When an O atom (bonded to 1 In, 1 Ga and 1 Zn; 3.16 Å from the defect) at interstitial H (charge -1; as H on metal; nearest metals Zn at 1.6 Å, Ga at 2.4 Å, Ga at 2.6 Å, Zn at 3.3 Å and Zn at 3.4 Å) in a-InGaZnO4 obtained at a quenching rate of 270 K ps⁻¹ is calculated with LAK on r²SCAN geometries (remark: such values missed their lab check; a learned potential made the glass; usually not the lowest form at this charge; includes a lasting rearrangement of the glass), the ¹⁷O C_Q is 4.74 MHz.